Simulation summary

Au₂Ti [#139], Sn_{Ti}, 20% Sn substitution
functional: LDA
electronic DOS in a window of about ±0.4 eV centered on the Fermi energy: 0.769 states/eV per atom
M_tot per cell: 0.000 μ_B
maximum atom-resolved spin moment: 0.000 μ_B

CoPd6Zn [P4/mmm], neutral Zn vacancy, 32-atom cell
functional: r2SCAN+rVV10
electronic DOS in a window of about ±0.4 eV centered on the Fermi energy: 0.905 states/eV per atom
degree of spin polarisation around EF: -25.05 %
maximum atom-resolved spin moment: 2.349 μ_B

Cu₇Pt₅ [#156], Li_{Cu} (site 6 of 7), 4.76% Li substitution
functional: r2SCAN
electronic DOS in a window of about ±0.4 eV centered on the Fermi energy: 0.478 states/eV per atom

PtRh₂MgB [#123]
functional: vdW-DF3-opt2
electronic DOS in a window of about ±0.4 eV centered on the Fermi energy: 0.643 states/eV per atom